Calculated properties

HSE gives the (111) surface of LaNiBi (F-43m) (ending in La over Ni, from the bulk band edges) a CBM depth below vacuum of 2.18 eV. HSE gives the (110) surface of Zn3BeTe4 (P-43m) (ending in ZnBeTe2 over Te, from the bulk band edges) a CBM depth below vacuum of 2.91 eV. r²SCAN+rVV10 gives the (001) surface of tetragonal Ba2Sr2Bi2O (I4/mmm) (top layer Ba, then Bi, from the bulk band edges) a CBM depth below vacuum of 2.43 eV. r²SCAN+rVV10 predicts that the (10-1) surface of monoclinic Ti3Sn5S12 (Pm) (top layer Sn, then S, 2 S and Sn, from the bulk band edges) has a CBM depth below vacuum of 4.16 eV.